formula, symmetry, system, theory, result
Pb3GeO4, No. 8, -, rev-vdW-DF2, calculated smallest direct gap 1.624 eV
Li3In, No. 139, -, DFT (PBEsol), lowest optical phonon at the zone centre (negative if imaginary) 156.6 cm⁻¹
CuZnO2, R-3m, at 12 GPa, r2SCAN+rVV10, magnetic moment 0.25 μB/atom
CdZn2S3, No. 146, biaxially strained by -2% in the (0001) plane, HSE06@PBE, calculated smallest direct gap 2.593 eV